Computed values

At the r2SCAN+rVV10//rev-vdW-DF2 level, the dissociation of adsorbed Al(N(CH3)2)(Cp) into adsorbed Al(Cp) and N(CH3)2 fragments on the Al/Ru-terminated RuAl(110) surface (remark: this method puts whole depositions too far uphill; an adsorbate's ring lies on the surface, and has nearly left its metal; the slab's lower magnetic state isn't used) shows a reaction energy with each species adsorbed separately of 0.67 eV.
At the PW6B95-D3(BJ)//ωB97X-D3(BJ) level, the gas-phase abstraction Pt(acac)2 + CH3 → Pt(CH3C(O)CHC(CH2)O)(acac) + CH4 (acac: acetylacetonate) (remark: the same calculation in ωB97M-V missed its lab check on transition metals' reaction enthalpies) shows a ΔH_rxn at 298 K of -52.6 kJ mol⁻¹.
At the PBEsol (partly with r2SCAN force constants) + T-matrix and Boltzmann transport level, La_C in cubic diamond (carbon) (charge-neutral paramagnetic centers with 1 unpaired electron, N_def = 1×10^20 cm^-3) (remark: the same calculation in r2SCAN missed its lab check; leaves out scattering by the defect's spin or reorientation; rough, as its electronic state depends on the k-points; the force constants are rough; sensitive to a small gap between the defect's levels) shows a κph at 300 K for a 20 nm phonon-boundary scattering length of 59.1 W/(m K), a κph at 300 K for a 100 nm phonon-boundary scattering length of 145 W/(m K) and a κph at 300 K for a 1000 nm phonon-boundary scattering length of 244 W/(m K).
According to r²SCAN, an In atom (with a share of the trapped electrons; neighbours O at 2.11, 2.18 and 2.25 Å; nearest metal In at 2.89 Å; 4.06 Å from the defect) at interstitial H (charge -1; as a hydroxyl; nearest metals Zn at 2.4 Å, In at 2.5 Å, Zn at 2.7 Å, In at 2.9 Å and In at 3.0 Å) in In-Ga-Zn oxide (amorphous, 2:1:2 metal atomic ratio) (remark: a learned potential made the glass; it may ionize in a larger cell; metals trap two of the electrons, and in HSE06 such forms are almost never as stable as charge +1) has a ns(defect) − ns(no defect) within the same atom's sphere of 0.20.
According to ωB97M-V//ωB97X-D3(BJ), the gas-phase dissociation Co(NMe2)⁺ → Co + NMe2⁺ (rearranged) (remark: not checked against measurements) has a ΔE_diss(0 K) of 1.44 eV.
At the rev-vdW-DF2//r2SCAN+rVV10 level, the reaction Y* + 3 F* + 2 CH4(g) → YF(CH3)2(g) + 2 HF(g) at the added Y atom (originally bonded to 6 F) on YF3(010) with one added YF3 unit (1.66 nm² cell) (remark: r2SCAN+rVV10 missed its lab check on which materials etch) shows an energy change of the overall reaction per etched atom of 8.37 eV.
At the rev-vdW-DF2 level, the transfer of one chlorine atom from RhCl2* to the surface, leaving RhCl*, on RhAl(110) (Al/Rh-terminated, 7.9 preadsorbed CH/nm²) (surface cell area 1.01 nm²) (remark: this method missed its lab check on clean surfaces' barriers; the barrier may be too high, as the path starts above the reactants' lowest state; the saddle has no imaginary mode on a rigid slab; the surface itself rearranges; the layer rearranges into a higher form than its reference, and a lower one may exist; the search may have missed a lower arrangement of the layer; the barrier may be too low, as DFT didn't follow the whole path) shows a transition-state energy relative to that on the clean surface, both referenced to the gas phase of -0.12 eV.
According to r2SCAN+rVV10, the reaction Si-O + HCl → Si-Cl + H-O of one molecule with one Si-O bond in B/P co-doped amorphous silica (3 B and 2 P per 14 Si, Si28B6P4O75 supercell) (at one 1.6 Å bond picked for a low product, with the attacked Si bonded to 4 O, and the leaving O to 1 B and 1 Si at an angle of 140° to the bond, in the product) (remark: the glass is a bond-switching model) has a Si(attacked)–O(leaving) distance of 4.87 Å, a Si···Cl separation of the attacked centre and the guest molecule's Cl of 2.02 Å, a Cl–H distance (Cl from the molecule, H the transferred atom) of 3.76 Å and a leaving O–transferred H separation of 0.99 Å.
According to binary-encounter-Bethe (BEB) theory on G0W0 levels//ωB97X-D3(BJ), gaseous HfF2(OH) (name: difluoro(hydroxo)hafnium) (remark: not checked against measurements) has a total cross section for ionization by electron impact at 50 eV of 7.67 Å², a total cross section for ionization by electron impact at 70 eV of 8.53 Å², a total cross section for ionization by electron impact at 100 eV of 8.75 Å², a total cross section for ionization by electron impact at 200 eV of 7.58 Å², a total cross section for ionization by electron impact at 500 eV of 4.81 Å² and a total cross section for ionization by electron impact at 1000 eV of 3.01 Å².
According to r²SCAN, an O atom (bonded to 3 Ga; 3.70 Å from the defect) at interstitial H (charge -1; as H on metal; nearest metals Ga at 1.5 Å, In at 2.2 Å, Ga at 2.7 Å, Ga at 3.1 Å and Ga at 3.2 Å) in amorphous In-Ga mixed oxide with a molar In-to-Ga ratio of 1:5 (remark: not checked against measurements; a learned potential made the glass; usually not the lowest form at this charge; without the cell's charged background, about 0.2 eV higher per unit of positive charge; with the core hole its sign may differ) has an initial-state O 1s core-level binding energy shift relative to the O average in the defect-free film of -0.13 eV and an initial-state chemical shift of the O 1s XPS binding energy from the same atom's defect-free value of -0.41 eV.
At the rev-vdW-DF2 level, the band of the Si-O stretch of OH bonded to Hf and Si (one mode per cell) at the reacting site before the step O-HfCl3* + H2Se → O-HfCl2(SeH)* + HCl (earlier: HfCl4 binds at O-H and loses Cl as HCl) on OH-terminated α-cristobalite SiO2(101) with 4.9 single Si-OH groups per nm² (cell area 1.6 nm²) shows an average length of the bonds undergoing the stretching vibration of 1.688 Å.
According to RPBE//rev-vdW-DF2, Ru(PhEt)(chd) adsorbed on Ru(0001) precovered with 7.5 CO per nm² (1.59 nm² cell, PhEt: ethylbenzene, chd: 1,3-cyclohexadiene) (remark: the same calculation in rev-vdW-DF2 missed its lab check on clean surfaces) has a ΔE_ads (negative for stable adsorption) of 1.87 eV and a coverage-induced change in adsorption energy from the clean surface (positive if weaker) of 1.48 eV.
At the r²SCAN level, S diffusion along the Σ3 (111)[1-10] symmetric tilt grain boundary in fcc Ir (remark: this method missed its lab check) shows an Ea along [1-10], with any defect formation energy included of 2.59 eV and an Ea along [11-2], with any defect formation energy included of 2.59 eV.
According to r2SCAN+rVV10, a Co atom (bonded to 3 C and N, and to 3 Mo of the surface) of intact adsorbed Co(CO)3(NO) on bare Mo(110) (coverage 0.89 per nm²) has a shortest Co–C bond length of 1.76 Å, a d_max(Co–C) of 1.84 Å, a d(Co–N) of 1.88 Å, a d_min(Co_ads–Mo_surf) of 2.56 Å, a longest Co–Mo(surf) bond length of 2.62 Å and a height above the topmost non-hydrogen atom of the adsorbate-free surface of 2.0 Å.
At the HSE06 on r2SCAN geometries level, a Zn atom (bonded to 5 O; 3.65 Å from the defect) at an O vacancy with one H 2.1 Å away (charge -1; as H on metal; the missing O was bonded to 3 Ga; the metals nearest to the vacant site are Ga at 1.5 Å, Ga at 1.7 Å, Ga at 2.5 Å, Ga at 3.5 Å and Zn at 3.5 Å) in amorphous Ga-Zn mixed oxide with a molar Ga-to-Zn ratio of 5:1 (remark: such values missed their lab check; a learned potential made the glass; metals trap two of the electrons; the sign means little, as η is near 1) shows a ⁶⁷Zn quadrupolar coupling constant C_Q of -21.8 MHz.
According to binary-encounter-Bethe (BEB) theory on Hartree-Fock orbitals with an ωB97M-V threshold, gaseous HfH(NMe2)3 (name: tris(dimethylamido)hydridohafnium) (remark: not checked against measurements) has a Maxwellian electron-impact ionization rate coefficient at Te = 2 eV of 1.1e-15 m³/s and a Maxwellian electron-impact ionization rate coefficient at Te = 3 eV of 7.2e-15 m³/s.